Calculated properties

InMe3 adsorbed on Si(100)-(2×1), with one H on each dimer atom, coverage 0.85 per nm², intact | r2SCAN+rVV10 (remark: at best metastable, as a reacted form is lower in r2SCAN+rVV10) | min. d(In–H), adsorbate In to surface H: 2.24 angstrom